1. Ge<sub>2</sub>O<sub>3</sub> (space group #148): r²SCAN+rVV10 density 4.881 g/cm3, mean NN distance 1.904 angstrom, lattice parameter along the a axis 4.845 angstrom, c lattice constant 19.41 angstrom, average distance from Ge to its 3 nearest neighbors 1.929 angstrom
2. SnPb (space group I-4m2): DFT-r2SCAN density 9.003 g/cm3, mean NN distance 3.153 angstrom, average distance from Sn to its 6 nearest neighbors 3.181 angstrom, average distance from Pb to its 6 nearest neighbors 3.181 angstrom
3. NiRu2Cu2Al5 (space group Cm): DFT-r2SCAN density 6.186 g/cm3, mean NN distance 2.460 angstrom, lattice parameter along the a axis 11.82 angstrom, lattice parameter b 4.007 angstrom, c lattice constant 6.987 angstrom, interaxial angle β in the conventional cell 122.0 degrees
4. Pd4BiP (space group Cm): DFT-r2SCAN density 10.71 g/cm3, mean NN distance 2.453 angstrom, lattice parameter along the a axis 18.05 angstrom, lattice parameter b 3.433 angstrom, c lattice constant 6.669 angstrom, interaxial angle β in the conventional cell 92.71 degrees
5. NbZr<sub>5</sub>B<sub>3</sub>C<sub>2</sub> (space group #12): DFT-r2SCAN density 6.196 g/cm3, mean NN distance 2.323 angstrom, lattice parameter along the a axis 10.68 angstrom, lattice parameter b 4.754 angstrom, c lattice constant 6.755 angstrom, interaxial angle β in the conventional cell 108.9 degrees
6. Sn<sub>2</sub>Cd<sub>2</sub>AgCu<sub>3</sub>Se<sub>8</sub> (space group #5): DFT-PBEsol density 5.820 g/cm3, mean NN distance 2.457 angstrom, lattice parameter along the a axis 8.307 angstrom, lattice parameter b 11.51 angstrom, c lattice constant 8.312 angstrom, interaxial angle β in the conventional cell 90.05 degrees
7. Ti8Mn2Co3Rh3 (space group I4/mmm): DFT-PBEsol density 7.609 g/cm3, mean NN distance 2.566 angstrom, lattice parameter along the a axis 4.229 angstrom, c lattice constant 23.88 angstrom, average distance from Rh to its 14 nearest neighbors 2.770 angstrom, average distance from Co to its 14 nearest neighbors 2.770 angstrom
8. CdMnMg<sub>2</sub>S<sub>2</sub>Te<sub>2</sub> (space group #8): DFT-HSE06 density 3.952 g/cm3, mean NN distance 2.554 angstrom, lattice parameter along the a axis 13.97 angstrom, lattice parameter b 8.661 angstrom, c lattice constant 10.20 angstrom, interaxial angle β in the conventional cell 133.2 degrees
9. HfWTe<sub>2</sub>S<sub>2</sub> (space group #8): r²SCAN+rVV10 density 8.019 g/cm3, mean NN distance 2.552 angstrom, lattice parameter along the a axis 13.90 angstrom, lattice parameter b 3.435 angstrom, c lattice constant 6.589 angstrom, interaxial angle β in the conventional cell 116.1 degrees
10. In<sub>2</sub>Rh<sub>3</sub>Hf (space group #65): DFT-r2SCAN density 11.88 g/cm3, mean NN distance 2.757 angstrom, lattice parameter along the a axis 4.447 angstrom, lattice parameter b 13.32 angstrom, c lattice constant 6.766 angstrom, average distance from Hf to its 8 nearest neighbors 2.750 angstrom
11. In<sub>6</sub>OsFe (space group #31): DFT-r2SCAN density 8.883 g/cm3, mean NN distance 2.626 angstrom, lattice parameter along the a axis 7.283 angstrom, lattice parameter b 6.921 angstrom, c lattice constant 6.934 angstrom, average distance from Os to its 9 nearest neighbors 2.763 angstrom
12. SrTeH<sub>6</sub> (space group #12): DFT-PBEsol density 2.237 g/cm3, mean NN distance 1.991 angstrom, lattice parameter b 6.142 angstrom, c lattice constant 6.152 angstrom, interaxial angle β in the conventional cell 125.2 degrees, mean nearest-neighbor distance d<sub>NN</sub>(H) 1.931 angstrom
13. Ti8Cd3Cu (space group C2/m): DFT-r2SCAN density 6.199 g/cm3, mean NN distance 2.810 angstrom, lattice parameter along the a axis 8.033 angstrom, lattice parameter b 8.005 angstrom, c lattice constant 6.830 angstrom, interaxial angle β in the conventional cell 107.1 degrees
14. V<sub>4</sub>TiZrN<sub>2</sub> (space group #74): DFT-r2SCAN density 6.199 g/cm3, mean NN distance 2.161 angstrom, lattice parameter along the a axis 4.425 angstrom, lattice parameter b 4.427 angstrom, c lattice constant 20.29 angstrom, average distance from Ti to its 5 nearest neighbors 2.193 angstrom
15. Co<sub>4</sub>Ca<sub>4</sub>BC<sub>3</sub> (space group #107): DFT-r2SCAN density 3.875 g/cm3, mean NN distance 2.228 angstrom, lattice parameter along the a axis 4.794 angstrom, c lattice constant 16.52 angstrom, average distance from C to its 4 nearest neighbors 1.938 angstrom, average distance from B to its 4 nearest neighbors 1.991 angstrom
16. Al4InGaP4As2 (space group Cm): DFT-HSE06 density 3.556 g/cm3, mean NN distance 2.391 angstrom, lattice parameter along the a axis 20.60 angstrom, lattice parameter b 3.964 angstrom, c lattice constant 6.867 angstrom, interaxial angle β in the conventional cell 109.4 degrees